Simulation summary

[r2SCAN, against HSE06's band edges] Hf3GeO8 (I-42m), O-site vacancy (V_O): oxygen-vacancy donor ionization energy (EC − ED) = 3.51 eV, acceptor ionisation energy (EA − EV) = 5.33 eV, depth of the deepest CTL from the closest band edge = 2.87 eV
[r2SCAN, against HSE06's band edges] Ca4Al6O13 (I-43m), O vacancy: oxygen-vacancy donor ionization energy (EC − ED) = 1.77 eV, depth of the deepest CTL from the closest band edge = 1.77 eV